Calculated properties

According to DFT-r2SCAN, Sc4Os7Ge6 in Im-3m, No. 229 has an unscreened Drude plasma frequency ħω_p of 2.43 eV, a lowest bulk plasmon energy of 21.37 eV, a solar-weighted absorptance of an optically thick sample of 50 %, a daylight transmittance of a 10 nm film of 25 % and a mean ε2 over 800–2500 nm (interband only, no Drude term) of 24.
According to DFT-r2SCAN, LaSc2NiIr2Sn3 in Amm2, No. 38 has an unscreened Drude plasma frequency ħω_p of 3.43 eV, a minimum unscreened plasma energy over polarizations of 2.28 eV, a lowest bulk plasmon energy of 14.54 eV, a solar-weighted absorptance of an optically thick sample of 45 %, a daylight transmittance of a 10 nm film of 22 % and a spectral width of the indefinite-permittivity range of 0.00 eV.
According to r2SCAN+rVV10, Sr4Ga2Bi5 in P2/m, No. 10 has an unscreened Drude plasma frequency ħω_p of 3.32 eV, a minimum unscreened plasma energy over polarizations of 2.75 eV, a lowest bulk plasmon energy of 11.19 eV, a solar-weighted absorptance of an optically thick sample of 49 %, a daylight transmittance of a 10 nm film of 33 % and a spectral width of the indefinite-permittivity range of 0.00 eV.
At the DFT-r2SCAN level, fcc Nd in Fm-3m shows an unscreened Drude plasma frequency ħω_p of 4.99 eV, a lowest bulk plasmon energy of 6.72 eV, a localized surface plasmon resonance quality factor −ε1/ε2 at 633 nm of 0.54, a solar-weighted absorptance of an optically thick sample of 34 %, a daylight transmittance of a 10 nm film of 25 % and a mean ε2 over 800–2500 nm (interband only, no Drude term) of 41.
According to DFT-r2SCAN, CrRhPt2 in P4/mmm, No. 123 has an unscreened Drude plasma frequency ħω_p of 6.63 eV, a localized surface plasmon resonance quality factor −ε1/ε2 at 633 nm of 0.21, a solar-weighted absorptance of an optically thick sample of 30 %, a daylight transmittance of a 10 nm film of 13 % and a mean ε2 over 800–2500 nm (interband only, no Drude term) of 40.
At the DFT-r2SCAN level, LaCu2Al2 in I4/mmm shows an unscreened Drude plasma frequency ħω_p of 5.22 eV, a minimum unscreened plasma energy over polarizations of 4.22 eV, a lowest bulk plasmon energy of 13.22 eV, a localized surface plasmon resonance quality factor −ε1/ε2 at 633 nm of 0.11, a solar-weighted absorptance of an optically thick sample of 38 % and a daylight transmittance of a 10 nm film of 26 %.
According to DFT-r2SCAN, SrCa2Ga6 in P6/mmm, No. 191 has an unscreened Drude plasma frequency ħω_p of 3.91 eV, a minimum unscreened plasma energy over polarizations of 3.29 eV, a lowest bulk plasmon energy of 12.29 eV, a solar-weighted absorptance of an optically thick sample of 52 %, a daylight transmittance of a 10 nm film of 35 % and a spectral width of the indefinite-permittivity range of 0.00 eV.
At the DFT-r2SCAN level, La8RhCu2 in C2/m, No. 12 shows an unscreened Drude plasma frequency ħω_p of 2.55 eV, a minimum unscreened plasma energy over polarizations of 2.27 eV, a lowest bulk plasmon energy of 10.73 eV, a localized surface plasmon resonance quality factor −ε1/ε2 at 633 nm of 0.43, a solar-weighted absorptance of an optically thick sample of 35 % and a daylight transmittance of a 10 nm film of 22 %.
At the DFT-r2SCAN level, Ti4GeAsN2 in P-6m2, No. 187 shows an unscreened Drude plasma frequency ħω_p of 4.13 eV, a minimum unscreened plasma energy over polarizations of 2.76 eV, a lowest bulk plasmon energy of 16.46 eV, a solar-weighted absorptance of an optically thick sample of 41 %, a daylight transmittance of a 10 nm film of 22 % and a spectral width of the indefinite-permittivity range of 0.00 eV.
At the DFT-r2SCAN level, Y2ScAuC in P4/mmm, No. 123 shows an unscreened Drude plasma frequency ħω_p of 3.06 eV, a minimum unscreened plasma energy over polarizations of 2.73 eV, a lowest bulk plasmon energy of 12.63 eV, a solar-weighted absorptance of an optically thick sample of 53 %, a daylight transmittance of a 10 nm film of 37 % and a spectral width of the indefinite-permittivity range of 0.00 eV.
According to DFT-r2SCAN, Sc6PtAl5 in Cmmm, No. 65 has an unscreened Drude plasma frequency ħω_p of 2.36 eV, a minimum unscreened plasma energy over polarizations of 2.17 eV, a lowest bulk plasmon energy of 14.23 eV, a localized surface plasmon resonance quality factor −ε1/ε2 at 633 nm of 0.06, a solar-weighted absorptance of an optically thick sample of 43 % and a daylight transmittance of a 10 nm film of 23 %.
At the DFT-r2SCAN level, MgZrAu2Ga2 in P-6m2 shows an unscreened Drude plasma frequency ħω_p of 4.41 eV, a lowest bulk plasmon energy of 13.82 eV, a solar-weighted absorptance of an optically thick sample of 47 %, a daylight transmittance of a 10 nm film of 30 %, a spectral width of the indefinite-permittivity range of 0.00 eV and a mean ε2 over 800–2500 nm (interband only, no Drude term) of 25.
At the DFT-r2SCAN level, Mg5Ag4In4 in I4/m, No. 87 shows an unscreened Drude plasma frequency ħω_p of 6.18 eV, a minimum unscreened plasma energy over polarizations of 5.72 eV, a lowest bulk plasmon energy of 10.46 eV, a localized surface plasmon resonance quality factor −ε1/ε2 at 633 nm of 1.6, a solar-weighted absorptance of an optically thick sample of 17 % and a daylight transmittance of a 10 nm film of 18 %.
At the r2SCAN+rVV10 level, Sr2ScZrAs4 in P2/m, No. 10 shows an unscreened Drude plasma frequency ħω_p of 2.90 eV, a minimum unscreened plasma energy over polarizations of 2.23 eV, a lowest bulk plasmon energy of 15.43 eV, a solar-weighted absorptance of an optically thick sample of 61 %, a daylight transmittance of a 10 nm film of 43 % and a spectral width of the indefinite-permittivity range of 0.00 eV.
According to DFT-r2SCAN, Sc3Cu3GeSi2 in P-62m, No. 189 has an unscreened Drude plasma frequency ħω_p of 2.16 eV, a minimum unscreened plasma energy over polarizations of 1.73 eV, a lowest bulk plasmon energy of 16.02 eV, a solar-weighted absorptance of an optically thick sample of 49 %, a daylight transmittance of a 10 nm film of 24 % and a spectral width of the indefinite-permittivity range of 0.00 eV.
At the DFT-r2SCAN level, CoRu3 in P-6m2, No. 187 shows an unscreened Drude plasma frequency ħω_p of 7.14 eV, a minimum unscreened plasma energy over polarizations of 6.71 eV, a lowest bulk plasmon energy of 10.61 eV, a localized surface plasmon resonance quality factor −ε1/ε2 at 633 nm of 0.16, a solar-weighted absorptance of an optically thick sample of 28 % and a daylight transmittance of a 10 nm film of 6 %.
According to DFT-r2SCAN, BaAg3Zn2 in Cmcm has an unscreened Drude plasma frequency ħω_p of 3.94 eV, a minimum unscreened plasma energy over polarizations of 2.83 eV, a lowest bulk plasmon energy of 7.64 eV, a localized surface plasmon resonance quality factor −ε1/ε2 at 633 nm of 0.94, a solar-weighted absorptance of an optically thick sample of 31 % and a daylight transmittance of a 10 nm film of 31 %.
At the DFT-r2SCAN level, Y3ScSe4 in Cmmm, No. 65 shows an unscreened Drude plasma frequency ħω_p of 5.82 eV, a lowest bulk plasmon energy of 2.70 eV, a width Δ(ħω) of the transparency band above the plasmon of 0.00 eV, a localized surface plasmon resonance quality factor −ε1/ε2 at 633 nm of 2.2, a solar-weighted absorptance of an optically thick sample of 31 % and a daylight transmittance of a 10 nm film of 77 %.
At the DFT-r2SCAN level, Hf2NiCu3 in P4mm, No. 99 shows an unscreened Drude plasma frequency ħω_p of 3.54 eV, a minimum unscreened plasma energy over polarizations of 2.14 eV, a lowest bulk plasmon energy of 12.55 eV, a solar-weighted absorptance of an optically thick sample of 50 %, a daylight transmittance of a 10 nm film of 22 % and a spectral width of the indefinite-permittivity range of 0.00 eV.
According to DFT-r2SCAN, Sr2PtAu3Ga4 in P-4m2, No. 115 has an unscreened Drude plasma frequency ħω_p of 5.08 eV, a minimum unscreened plasma energy over polarizations of 3.41 eV, a lowest bulk plasmon energy of 12.05 eV, a localized surface plasmon resonance quality factor −ε1/ε2 at 633 nm of 0.81, a solar-weighted absorptance of an optically thick sample of 30 % and a daylight transmittance of a 10 nm film of 29 %.
According to DFT-r2SCAN, La2RuGa in P21/m has an unscreened Drude plasma frequency ħω_p of 3.09 eV, a minimum unscreened plasma energy over polarizations of 2.74 eV, a lowest bulk plasmon energy of 12.28 eV, a localized surface plasmon resonance quality factor −ε1/ε2 at 633 nm of 0.12, a solar-weighted absorptance of an optically thick sample of 39 % and a daylight transmittance of a 10 nm film of 22 %.
According to DFT-r2SCAN, Ti3Al5 in Cmmm, No. 65 has an unscreened Drude plasma frequency ħω_p of 3.85 eV, a minimum unscreened plasma energy over polarizations of 3.77 eV, a lowest bulk plasmon energy of 16.57 eV, a localized surface plasmon resonance quality factor −ε1/ε2 at 633 nm of 0.06, a solar-weighted absorptance of an optically thick sample of 41 % and a daylight transmittance of a 10 nm film of 25 %.
According to r2SCAN+rVV10, RuSe in P4/nmm, No. 129 has an unscreened Drude plasma frequency ħω_p of 3.48 eV, a minimum unscreened plasma energy over polarizations of 1.38 eV, a lowest bulk plasmon energy of 22.00 eV, a solar-weighted absorptance of an optically thick sample of 58 %, a daylight transmittance of a 10 nm film of 26 % and a spectral width of the indefinite-permittivity range of 0.45 eV.
At the DFT-r2SCAN level, HfRhPdCu in Pmmm, No. 47 shows an unscreened Drude plasma frequency ħω_p of 2.73 eV, a minimum unscreened plasma energy over polarizations of 2.56 eV, a lowest bulk plasmon energy of 9.46 eV, a solar-weighted absorptance of an optically thick sample of 45 %, a daylight transmittance of a 10 nm film of 10 % and a spectral width of the indefinite-permittivity range of 0.00 eV.